Relaxed structures from a DFT study of Ga on As's site at the Ga core of the Lomer edge dislocation in GaAs (F-43m)

They can include metastable forms and reference structures, such as a clean host or a free molecule. Learned potentials proposed many of the starting structures, and made any amorphous part.

The defect in the dipole's cell (As279Ga281, charge +2), relaxed in r2SCAN:
560
Lattice="19.9079 -20.1493 -2.0116 19.9108 20.1493 1.9971 0 0 16.0337" pbc="T T T"
Ga 19.931 -18.011 -0.01
As 22.038 -16.578 -0.014
As 18.063 -16.508 -0.008
Ga 20.44 -12.255 -0.009
Ga 24.44 -12.298 -0.014
Ga 16.539 -12.133 -0.007
Ga 12.629 -11.973 -0.005
As 26.513 -10.893 -0.011
As 18.533 -10.756 -0.008
As 22.459 -10.828 -0.011
As 10.613 -10.666 -0.004
As 14.63 -10.664 -0.006
Ga 8.615 -6.68 -0.002
Ga 12.594 -6.648 -0.003
Ga 16.507 -6.565 -0.006
Ga 20.38 -6.485 -0.008
Ga 24.384 -6.475 -0.01
Ga 28.467 -6.382 -0.01
Ga 32.57 -6.381 -0.011
As 10.585 -5.341 -0.003
As 6.714 -5.225 -0.001
As 14.511 -5.216 -0.005
As 18.366 -5.043 -0.007
As 22.326 -5.033 -0.008
As 26.358 -4.979 -0.01
As 34.676 -4.98 -0.012
As 30.518 -4.857 -0.011
Ga 9.625 -1.294 -0.022
Ga 12.04 -1.239 -0.007
Ga 5.407 -0.932 0.003
Ga 1.459 -0.77 -0.001
Ga 15.75 -0.826 -0.005
Ga 19.725 -0.747 -0.007
Ga 23.743 -0.7 -0.009
Ga 37.282 -0.705 -0.014
Ga 27.824 -0.619 -0.01
Ga 33.211 -0.621 -0.012
Ga 7.531 0.325 0.04
As 19.533 -19.405 1.997
Ga 22.255 -15.156 1.991
Ga 18.284 -15.093 1.996
As 24.359 -13.774 1.975
As 20.329 -13.68 1.993
As 16.471 -13.51 1.998
Ga 18.534 -9.364 1.996
Ga 22.463 -9.379 1.993
Ga 26.502 -9.399 1.993
Ga 30.522 -9.402 1.995
Ga 10.613 -9.326 2
Ga 14.621 -9.317 1.998
As 8.6 -8.013 2.002
As 12.611 -7.994 1.996
As 16.581 -7.931 1.997
As 20.479 -7.91 1.996
As 24.467 -7.938 1.994
As 28.509 -7.881 1.994
Ga 10.583 -3.965 1.962
Ga 14.415 -3.866 2.004
Ga 6.8 -3.846 1.983
Ga 18.183 -3.634 1.998
Ga 22.144 -3.603 1.996
Ga 26.225 -3.523 1.995
Ga 34.805 -3.525 1.993
Ga 30.516 -3.364 1.994
As 12.458 -2.512 2.022
As 8.715 -2.393 1.984
As 5.016 -2.271 2.02
As 16.133 -2.214 2.002
As 20.064 -2.151 1.998
As 24.067 -2.119 1.996
As 36.96 -2.122 1.992
As 28.223 -2.023 1.994
As 32.81 -2.024 1.993
Ga 13.111 1.923 2.018
Ga 8.365 1.971 1.998
Ga 4.022 2.052 1.986
Ga 17.21 2.101 2
Ga 21.208 2.146 1.997
Ga 25.136 2.208 1.996
Ga 35.911 2.207 1.99
Ga 28.792 2.687 1.994
Ga 32.256 2.686 1.992
As 10.695 3.149 2.009
As 6.269 3.382 1.955
As 15.028 3.483 2.004
As 19.117 3.592 1.999
As 23.077 3.642 1.997
As 26.771 3.94 1.994
As 34.277 3.94 1.992
As 30.524 4.284 1.993
Ga 8.606 7.722 1.999
Ga 12.64 7.731 2.004
Ga 16.712 7.867 2
Ga 20.703 7.903 1.998
Ga 24.594 8.011 1.995
Ga 28.509 8.175 1.994
As 10.618 9.242 2.001
As 14.633 9.267 2.001
As 18.686 9.335 1.999
As 22.61 9.402 1.996
As 26.501 9.476 1.995
Ga 24.619 13.586 1.995
Ga 16.743 13.673 1.999
Ga 20.74 13.654 1.997
As 18.797 15.111 1.998
As 22.746 15.09 1.996
Ga 19.934 -18.005 4.001
As 22.035 -16.572 3.998
As 18.063 -16.507 4.001
Ga 20.44 -12.258 3.998
Ga 24.445 -12.309 3.991
Ga 16.54 -12.132 4.002
Ga 12.629 -11.971 4.004
As 26.512 -10.895 3.996
As 18.534 -10.756 4
As 22.463 -10.835 3.993
As 10.613 -10.663 4.005
As 14.631 -10.663 4.001
Ga 8.622 -6.663 3.998
Ga 12.578 -6.631 3.984
Ga 16.508 -6.566 4.002
Ga 20.381 -6.488 4.001
Ga 24.384 -6.477 3.999
Ga 28.466 -6.383 3.999
Ga 32.57 -6.382 3.998
As 10.578 -5.308 3.979
As 6.724 -5.203 3.997
As 14.511 -5.22 4.006
As 18.367 -5.044 4.003
As 22.326 -5.034 4.001
As 26.358 -4.98 3.999
As 34.678 -4.98 3.998
As 30.518 -4.858 3.998
Ga 9.42 -1.196 4.027
Ga 11.855 -1.216 4.015
Ga 1.504 -0.757 4.006
Ga 5.503 -0.847 3.988
Ga 15.711 -0.823 4.007
Ga 19.712 -0.746 4.002
Ga 23.739 -0.7 4
Ga 37.3 -0.703 3.994
Ga 27.822 -0.62 3.999
Ga 33.218 -0.62 3.997
As 7.737 0.529 3.957
As 13.511 0.533 4.011
As 3.65 0.684 4.008
As 17.576 0.698 4.003
As 21.599 0.747 4.001
As 25.629 0.82 4.001
As 35.415 0.821 3.995
As 29.28 1.349 3.998
As 31.765 1.35 3.997
Ga 10.639 4.668 4.03
Ga 6.43 4.877 3.993
Ga 14.848 4.92 4.01
Ga 18.895 5.013 4.004
Ga 22.856 5.057 4.001
Ga 26.681 5.311 3.999
Ga 34.369 5.311 3.997
Ga 30.526 5.582 3.997
As 8.589 6.206 4
As 12.67 6.225 4.009
As 16.806 6.417 4.006
As 20.821 6.483 4.003
As 24.667 6.637 4
As 28.516 6.844 3.999
As 32.534 6.845 3.997
Ga 14.635 10.755 4.006
Ga 18.675 10.775 4.005
Ga 22.603 10.792 4.001
Ga 26.507 10.818 3.999
As 16.667 12.216 4.005
As 20.655 12.241 4.004
As 24.558 12.222 4
As 12.624 12.27 4.005
Ga 18.969 16.539 4.004
Ga 22.9 16.472 4.019
As 21.043 17.983 4.005
As 19.539 -19.404 6.006
Ga 22.25 -15.152 6.004
Ga 18.281 -15.091 6.006
As 24.347 -13.757 6.002
As 20.325 -13.678 6.004
As 16.468 -13.507 6.008
Ga 18.535 -9.365 6.005
Ga 22.468 -9.39 6.003
Ga 26.501 -9.403 6.003
Ga 30.52 -9.405 6.002
Ga 10.613 -9.318 6.006
Ga 14.614 -9.309 5.999
As 8.604 -8 6.005
As 12.607 -7.981 5.993
As 16.581 -7.932 6.006
As 20.483 -7.916 6.005
As 24.467 -7.94 6.003
As 28.509 -7.883 6.002
Ga 10.61 -4.011 6.008
Ga 6.834 -3.852 6.008
Ga 14.401 -3.855 6.006
Ga 18.179 -3.631 6.006
Ga 22.143 -3.602 6.004
Ga 26.226 -3.523 6.003
Ga 34.814 -3.524 6.001
Ga 30.519 -3.363 6.002
As 8.782 -2.494 6.011
As 12.445 -2.509 6.009
As 5.104 -2.216 6.012
As 16.128 -2.215 6.009
As 20.062 -2.151 6.006
As 24.066 -2.119 6.004
As 36.975 -2.12 5.999
As 28.224 -2.023 6.003
As 32.817 -2.024 6.001
Ga 8.206 1.94 6.001
Ga 13.075 1.917 6.012
Ga 4.038 2.088 6.01
Ga 17.197 2.101 6.007
Ga 21.202 2.147 6.005
Ga 25.134 2.208 6.005
Ga 35.913 2.208 5.999
Ga 28.792 2.686 6.002
Ga 32.256 2.686 6.001
As 10.63 3.111 6.008
As 6.237 3.45 6.003
As 15.008 3.472 6.009
As 19.109 3.589 6.007
As 23.074 3.641 6.006
As 26.771 3.939 6.003
As 34.277 3.94 6.001
As 30.524 4.284 6.002
Ga 8.601 7.718 6.01
Ga 12.638 7.727 6.014
Ga 16.711 7.867 6.01
Ga 20.704 7.903 6.007
Ga 24.596 8.012 6.005
Ga 28.51 8.177 6.002
As 10.616 9.238 6.009
As 14.632 9.266 6.011
As 18.687 9.335 6.009
As 22.611 9.402 6.006
As 26.503 9.477 6.004
Ga 24.633 13.597 5.997
Ga 16.745 13.674 6.009
Ga 20.74 13.653 6.015
As 18.801 15.113 6.009
As 22.749 15.086 6.023
Ga 19.935 -18.006 8.01
As 22.036 -16.572 8.01
As 18.064 -16.508 8.01
Ga 20.44 -12.258 8.01
Ga 24.445 -12.31 8.015
Ga 16.533 -12.125 8.011
Ga 12.627 -11.967 8.012
As 26.512 -10.896 8.01
As 18.533 -10.756 8.01
As 22.463 -10.836 8.013
As 10.613 -10.656 8.013
As 14.623 -10.651 8.011
Ga 8.628 -6.666 8.014
Ga 12.597 -6.658 8.011
Ga 16.506 -6.562 8.009
Ga 20.382 -6.488 8.007
Ga 24.384 -6.477 8.007
Ga 28.467 -6.383 8.006
Ga 32.573 -6.381 8.005
As 10.607 -5.347 8.012
As 6.724 -5.213 8.013
As 14.509 -5.218 8.009
As 18.368 -5.044 8.008
As 22.326 -5.034 8.008
As 26.359 -4.98 8.006
As 34.682 -4.979 8.005
As 30.52 -4.858 8.006
Ga 9.414 -1.213 8.01
Ga 11.848 -1.225 8.01
Ga 5.537 -0.821 8.015
Ga 15.702 -0.821 8.01
Ga 1.518 -0.747 8.016
Ga 19.709 -0.745 8.01
Ga 23.738 -0.7 8.008
Ga 37.306 -0.701 8.003
Ga 27.822 -0.62 8.007
Ga 33.221 -0.62 8.005
As 7.748 0.526 8.01
As 13.5 0.532 8.011
As 3.663 0.69 8.016
As 17.572 0.697 8.01
As 21.597 0.746 8.009
As 25.628 0.819 8.009
As 35.419 0.821 8.003
As 29.281 1.348 8.006
As 31.766 1.349 8.005
Ga 10.622 4.644 8.014
Ga 6.412 4.909 8.014
Ga 14.839 4.915 8.012
Ga 18.892 5.012 8.011
Ga 22.856 5.057 8.01
Ga 26.681 5.311 8.007
Ga 34.367 5.313 8.005
Ga 30.525 5.584 8.006
As 8.585 6.209 8.014
As 12.657 6.213 8.013
As 16.8 6.412 8.011
As 20.819 6.481 8.011
As 24.668 6.638 8.009
As 28.516 6.846 8.008
As 32.532 6.847 8.006
Ga 14.636 10.756 8.013
Ga 18.677 10.775 8.015
Ga 22.61 10.797 8.007
Ga 26.513 10.825 8.005
As 16.67 12.216 8.013
As 20.658 12.24 8.017
As 24.565 12.23 8.004
As 12.623 12.269 8.013
Ga 18.989 16.546 8.011
Ga 22.956 16.518 8.01
As 21.072 17.996 8.011
As 19.534 -19.406 10.014
Ga 22.256 -15.156 10.018
Ga 18.283 -15.091 10.013
As 24.362 -13.777 10.031
As 20.33 -13.68 10.015
As 16.47 -13.507 10.013
Ga 18.533 -9.363 10.013
Ga 22.463 -9.38 10.013
Ga 26.503 -9.4 10.013
Ga 30.523 -9.403 10.01
Ga 10.613 -9.319 10.02
Ga 14.615 -9.31 10.022
As 8.603 -8.001 10.021
As 12.607 -7.982 10.029
As 16.58 -7.931 10.012
As 20.478 -7.91 10.013
As 24.467 -7.938 10.012
As 28.51 -7.881 10.01
Ga 10.615 -4.013 10.016
Ga 6.836 -3.853 10.02
Ga 14.402 -3.857 10.012
Ga 18.18 -3.632 10.012
Ga 22.143 -3.602 10.012
Ga 26.226 -3.523 10.01
Ga 34.814 -3.524 10.009
Ga 30.519 -3.363 10.01
As 8.785 -2.497 10.006
As 12.448 -2.51 10.012
As 5.106 -2.217 10.018
As 16.129 -2.215 10.011
As 20.062 -2.151 10.013
As 24.066 -2.12 10.012
As 36.975 -2.12 10.007
As 28.224 -2.023 10.011
As 32.817 -2.023 10.008
Ga 8.208 1.937 10.023
Ga 13.076 1.916 10.011
Ga 4.039 2.087 10.021
Ga 17.198 2.1 10.013
Ga 21.203 2.146 10.013
Ga 25.135 2.208 10.013
Ga 35.913 2.208 10.007
Ga 28.792 2.686 10.01
Ga 32.256 2.686 10.009
As 10.632 3.11 10.019
As 6.24 3.448 10.023
As 15.008 3.472 10.014
As 19.11 3.588 10.014
As 23.075 3.641 10.013
As 26.771 3.939 10.011
As 34.277 3.94 10.009
As 30.524 4.284 10.01
Ga 8.601 7.718 10.019
Ga 12.638 7.726 10.012
Ga 16.711 7.865 10.013
Ga 20.707 7.905 10.013
Ga 24.599 8.015 10.011
Ga 28.512 8.181 10.01
As 10.616 9.237 10.019
As 14.632 9.265 10.015
As 18.686 9.332 10.015
As 22.615 9.405 10.012
As 26.506 9.484 10.011
Ga 24.637 13.593 10.011
Ga 16.751 13.676 10.016
Ga 20.757 13.67 10.014
As 18.809 15.118 10.014
As 22.774 15.11 10.013
Ga 19.931 -18.01 12.02
As 22.042 -16.58 12.021
As 18.063 -16.507 12.017
Ga 20.439 -12.255 12.017
Ga 24.44 -12.298 12.019
Ga 16.539 -12.132 12.019
Ga 12.628 -11.971 12.02
As 26.514 -10.893 12.016
As 18.532 -10.755 12.018
As 22.459 -10.828 12.016
As 10.613 -10.663 12.021
As 14.63 -10.663 12.021
Ga 8.623 -6.666 12.029
Ga 12.582 -6.636 12.038
Ga 16.508 -6.568 12.016
Ga 20.38 -6.485 12.016
Ga 24.384 -6.475 12.015
Ga 28.467 -6.382 12.014
Ga 32.571 -6.382 12.013
As 10.582 -5.313 12.043
As 6.724 -5.206 12.03
As 14.513 -5.221 12.014
As 18.366 -5.043 12.017
As 22.326 -5.034 12.016
As 26.359 -4.979 12.015
As 34.678 -4.98 12.012
As 30.519 -4.858 12.014
Ga 9.429 -1.207 11.993
Ga 11.862 -1.22 12.007
Ga 5.503 -0.851 12.044
Ga 1.504 -0.759 12.026
Ga 15.713 -0.825 12.014
Ga 19.713 -0.746 12.017
Ga 23.739 -0.701 12.016
Ga 37.301 -0.703 12.012
Ga 27.823 -0.62 12.015
Ga 33.218 -0.621 12.013
As 13.514 0.532 12.012
As 3.651 0.682 12.023
As 17.578 0.697 12.017
As 21.6 0.746 12.017
As 25.629 0.819 12.017
As 35.416 0.821 12.011
As 29.281 1.348 12.014
As 31.766 1.35 12.013
Ga 10.64 4.668 11.997
Ga 6.433 4.873 12.035
Ga 14.849 4.918 12.013
Ga 18.896 5.012 12.016
Ga 22.858 5.057 12.016
Ga 26.682 5.312 12.014
Ga 34.368 5.313 12.012
Ga 30.526 5.584 12.013
As 8.59 6.205 12.029
As 12.672 6.225 12.018
As 16.806 6.416 12.018
As 20.822 6.483 12.017
As 24.669 6.639 12.014
As 28.518 6.846 12.014
As 32.533 6.847 12.012
Ga 14.636 10.755 12.019
Ga 18.676 10.775 12.016
Ga 22.609 10.796 12.017
Ga 26.512 10.825 12.017
As 16.67 12.216 12.018
As 20.658 12.24 12.011
As 24.565 12.229 12.018
As 12.625 12.27 12.02
Ga 18.989 16.546 12.018
Ga 22.957 16.518 12.017
As 21.073 17.995 12.015
As 7.744 0.514 12.061
As 19.503 -19.407 14.022
Ga 22.253 -15.151 14.02
Ga 18.283 -15.093 14.021
As 24.352 -13.76 14.019
As 20.327 -13.678 14.02
As 16.47 -13.51 14.023
Ga 18.534 -9.363 14.022
Ga 22.463 -9.378 14.02
Ga 26.503 -9.398 14.019
Ga 30.523 -9.401 14.019
Ga 10.612 -9.326 14.027
Ga 14.621 -9.317 14.025
As 8.6 -8.013 14.026
As 12.611 -7.994 14.029
As 16.581 -7.931 14.023
As 20.478 -7.909 14.021
As 24.467 -7.937 14.019
As 28.51 -7.88 14.019
Ga 6.803 -3.852 14.046
Ga 14.418 -3.87 14.017
Ga 18.183 -3.634 14.021
Ga 22.145 -3.602 14.02
Ga 26.226 -3.523 14.019
Ga 34.806 -3.525 14.017
Ga 30.516 -3.363 14.018
As 12.464 -2.516 14
As 8.724 -2.414 14.027
As 5.023 -2.271 14.015
As 16.133 -2.214 14.02
As 20.065 -2.152 14.021
As 24.068 -2.12 14.02
As 36.961 -2.123 14.014
As 28.224 -2.023 14.019
As 32.81 -2.024 14.017
Ga 13.118 1.919 14.007
Ga 4.024 2.047 14.046
Ga 8.379 1.975 13.996
Ga 17.212 2.1 14.02
Ga 21.208 2.146 14.021
Ga 25.137 2.208 14.021
Ga 35.912 2.207 14.015
Ga 28.792 2.687 14.018
Ga 32.256 2.686 14.017
As 10.706 3.149 14.022
As 15.03 3.484 14.021
As 19.118 3.592 14.021
As 23.078 3.642 14.021
As 26.772 3.94 14.018
As 34.277 3.94 14.016
As 30.525 4.285 14.018
Ga 8.606 7.721 14.03
Ga 12.64 7.731 14.023
Ga 16.712 7.867 14.022
Ga 20.704 7.903 14.021
Ga 24.596 8.012 14.019
Ga 28.51 8.177 14.019
As 10.619 9.242 14.026
As 14.634 9.267 14.023
As 18.687 9.335 14.022
As 22.611 9.402 14.02
As 26.503 9.478 14.019
Ga 24.632 13.595 14.025
Ga 16.745 13.674 14.022
Ga 20.741 13.654 14.014
As 18.801 15.113 14.019
As 22.751 15.087 14.004
Ga 10.595 -3.976 14.06
As 6.278 3.372 14.079
As 3.583 0.645 16.034
As 13.579 0.578 16.03
As 17.601 0.705 16.027
As 21.608 0.748 16.026
As 25.631 0.82 16.025
As 35.403 0.822 16.019
As 29.279 1.35 16.023
As 31.763 1.35 16.022
Ga 10.649 4.678 16.034
Ga 6.412 4.896 16.033
Ga 14.85 4.918 16.029
Ga 18.897 5.012 16.027
Ga 22.857 5.056 16.026
Ga 26.681 5.31 16.023
Ga 34.369 5.311 16.021
Ga 30.525 5.582 16.022
As 8.587 6.208 16.031
As 12.675 6.23 16.03
As 16.807 6.417 16.028
As 20.821 6.483 16.026
As 24.668 6.637 16.024
As 28.516 6.844 16.023
As 32.533 6.845 16.021
Ga 14.635 10.756 16.029
Ga 18.675 10.775 16.027
Ga 22.603 10.792 16.024
Ga 26.507 10.818 16.024
As 16.668 12.216 16.028
As 20.655 12.241 16.023
As 24.558 12.222 16.024
As 12.624 12.271 16.029
Ga 18.97 16.538 16.025
Ga 22.905 16.474 16.009
As 21.045 17.982 16.021
